Simulation summary

[r²SCAN+rVV10] TiSiSe in P4/nmm, No. 129: formation energy per atom = -0.97 eV/atom
[r2SCAN] PmAlO₃ in I4/mcm, No. 140: formation energy per atom = -3.61 eV/atom
[r²SCAN+rVV10] Cs₂TlBr₅ in Pnma, No. 62: formation energy per atom = -1.38 eV/atom
[r2SCAN] Pt₅Te₄ in I4/m, No. 87: formation energy per atom = -0.23 eV/atom
[r2SCAN] Lu₃Hf₂N₅ in R3̄m, No. 166: formation energy per atom = -2.04 eV/atom
[r²SCAN+rVV10] NiIn₈Se₇ in R3m, No. 160: formation energy per atom = -0.45 eV/atom
[r2SCAN] MgInAlO₄ in P4₁22, No. 91: formation energy per atom = -2.70 eV/atom
[r²SCAN+rVV10] Ga₄GeSb₂Te in I4̄2m, No. 121: formation energy per atom = -0.21 eV/atom
[r2SCAN] Nb3V9Au6C8 in P3: formation energy per atom = -0.48 eV/atom
[HSE06] CaTi₂O₅ in Pbam, No. 55: formation energy per atom = -3.26 eV/atom
[r²SCANh] Na₂Zn₇Sn₂As₈ in P4̄m2, No. 115: formation energy per atom = -0.35 eV/atom
[r²SCAN+U] ScIrMo₃O₁₂ in R3̄, No. 148: formation energy per atom = -2.07 eV/atom